Calculated properties

BiTlCs2F6 in Fm-3m by GGA-PBEsol -> calculated energy gap 2.69 eV
Al4AsP3 in P-43m by AM05 -> calculated energy gap 1.23 eV
Ti2HfBa3O9 in P4mm, -3% uniaxial strain along [001], other dimensions held by r²SCAN+rVV10 -> calculated energy gap 2.22 eV
MoTa2C3 in C2/m by r²SCAN -> calculated energy gap 0.00 eV
CaNb2O6 in Pbcn, +1.5% biaxial strain in the (001) plane, other dimensions held by LDA -> calculated energy gap 3.73 eV
SnCdCa2F8 in P4mm by HSE06@PBE -> calculated energy gap 3.48 eV
ReMo3S5Se3 in P3m1 by HSE -> calculated energy gap 0.00 eV
rhombohedral perovskite NbKO3 by mBJ -> calculated energy gap 3.16 eV